We ran optB88-vdW//rev-vdW-DF2 on H loss from adsorbed AlH(CH3)2 to give Al(CH3)2* and H* on Al/Sc-terminated Al3Sc(111) with 16.4 atoms/nm² of predeposited Al (1.16 nm² surface supercell) (remark: the same calculation in rev-vdW-DF2 missed its lab check on clean surfaces' barriers; the barrier may be too high, as the path starts above the reactants' lowest state; counts from the reactant's rearranged layer; the clean surface was searched harder than the layer) and found that its energy of the transition state less that on the clean surface, both relative to the gas is 0.45 eV.
We ran rev-vdW-DF2 on the elementary step MoOCl4* + B* ⟶ MoOCl3* + BCl* on B-precovered Mo(110) at 23.2 B per nm² (1.12 nm² surface supercell) (remark: this method missed its lab check on clean surfaces' barriers; the barrier may be too high, as the path starts above the reactants' lowest state; the clean surface was searched harder than the layer; DFT didn't follow the whole path; it binds differently on the clean surface) and found that its energy of the transition state less that on the clean surface, both relative to the gas is 3.47 eV.
We ran r2SCAN+rVV10//rev-vdW-DF2 on the reaction NH* + O* → OH* + N* on Si-terminated CoSi2(111) precovered with 5.4 SiCl per nm² (1.12 nm² surface supercell) (remark: the same calculation in rev-vdW-DF2 missed its lab check on clean surfaces' barriers; only an estimate, as no saddle converged; the top lies below the separated reactants or products) and found that its energy of the transition state less that on the clean surface, both relative to the gas is -0.07 eV.
When the reaction Rh(acac)(cod)* → Rh(cod)* + acac* on Rh(111) precovered with 10.2 H per nm² (1.57 nm² cell, acac: acetylacetonate, cod: 1,5-cyclooctadiene) is calculated with RPBE//rev-vdW-DF2 (remark: DFT didn't follow the whole path; the clean surface's value is doubtful), the energy of the transition state less that on the clean surface, both relative to the gas is 0.67 eV.
When the reaction Ir(EtCp)(cod)* → Ir(cyclo[CCH2CH2CHCHCH2CH2CH])(EtCp)* + H* on Ir(111) precovered with 1.2 (EtCp) per nm² (1.61 nm² cell, cod: 1,5-cyclooctadiene) is calculated with r2SCAN+rVV10//rev-vdW-DF2 (remark: the same calculation in rev-vdW-DF2 missed its lab check on clean surfaces' barriers; it binds differently on the clean surface), the energy of the transition state less that on the clean surface, both relative to the gas is 0.24 eV.
When Mo–Br bond scission in MoBr* to give Mo* and Br* on Si-terminated tetragonal MoSi2(112) in the presence of 12.1 preadsorbed O per nm² (1.24 nm² surface supercell) is calculated with optB88-vdW//rev-vdW-DF2 (remark: the same calculation in rev-vdW-DF2 missed its lab check on clean surfaces' barriers; the layer has a lower arrangement that the search missed; the surface itself rearranges; the layer rearranges into a higher form than its reference, and a lower one may exist; may include a further rebuilding of the surface), the energy of the transition state less that on the clean surface, both relative to the gas is 1.08 eV.
When the reaction AlH3(N(CH3)3)* → AlH2(N(CH3)3)* + H* on Al-terminated θ-CuAl2(001) precovered with 2.2 dmap per nm² (1.83 nm² cell, dmap: 1-dimethylamino-2-propoxide) is calculated with r2SCAN+rVV10//rev-vdW-DF2 (remark: the same calculation in rev-vdW-DF2 missed its lab check on clean surfaces' barriers; the saddle has no imaginary mode on a rigid slab; the surface itself rearranges; the clean surface's cell may differ in width), the energy of the transition state less that on the clean surface, both relative to the gas is 0.81 eV.
We ran RPBE//rev-vdW-DF2 on the reaction Ru(CH2CHCHCH2)* → Ru(CH2CHCHCH)* + H* on Ru(0001) precovered with 11.8 O per nm² (1.02 nm² cell) (remark: the barrier may be too high, as the path starts above the reactants' lowest state; it binds differently on the clean surface) and found that its energy of the transition state less that on the clean surface, both relative to the gas is 1.74 eV.
We ran rev-vdW-DF2 on Cl loss from adsorbed SiH2Cl2 to give SiH2Cl* and Cl* on Co/Si-terminated CoSi(100) with 20.5 atoms/nm² of predeposited Co (1.17 nm² surface supercell) (remark: this method missed its lab check on clean surfaces' barriers; the saddle is mainly another motion than the bond's breaking; it binds differently on the clean surface; further bonds break past the saddle) and found that its energy of the transition state less that on the clean surface, both relative to the gas is 0.66 eV.
We ran RPBE//rev-vdW-DF2 on the dissociation of Ni(PF3)4* into Ni(PF3)3* and PF3* on the Ni/Si-terminated NiSi(111) surface precovered with 13.0 Si atoms per nm² (1.54 nm² surface supercell) (remark: the surface itself rearranges; the search may have missed a lower arrangement of the layer; the clean surface was searched harder than the layer; the clean surface's cell may differ in width; it binds differently on the clean surface) and found that its energy of the transition state less that on the clean surface, both relative to the gas is -0.44 eV.
We ran rev-vdW-DF2 on the reaction AlCl3* → AlCl2* + Cl* on Al/Ni-terminated NiAl(110) precovered with 7.5 Cl per nm² (0.94 nm² cell) (remark: this method missed its lab check on clean surfaces' barriers; the barrier may be too high, as the path starts above the reactants' lowest state; the saddle has no imaginary mode on a rigid slab) and found that its energy of the transition state less that on the clean surface, both relative to the gas is 1.64 eV.
We ran optB88-vdW//rev-vdW-DF2 on the reaction AlH3(N(CH3)3)* → AlH2(N(CH3)3)* + H* on Al-terminated RuAl(100) precovered with 2.5 acac per nm² (1.61 nm² cell, acac: acetylacetonate) (remark: the same calculation in rev-vdW-DF2 missed its lab check on clean surfaces' barriers; the clean surface's cell may differ in width) and found that its energy of the transition state less that on the clean surface, both relative to the gas is 0.39 eV.
We ran RPBE//rev-vdW-DF2 on the reaction Ti(N(CH3)2)4* → Ti(CH3NCH2)(N(CH3)2)3* + H* on Si-terminated C54-TiSi2(111) precovered with 17.6 Ti per nm² (1.82 nm² surface supercell) (remark: the barrier may be too high, as the path starts above the reactants' lowest state; the program warned about an electronic state; the clean surface was searched harder than the layer; it binds differently on the clean surface) and found that its energy of the transition state less that on the clean surface, both relative to the gas is -1.52 eV.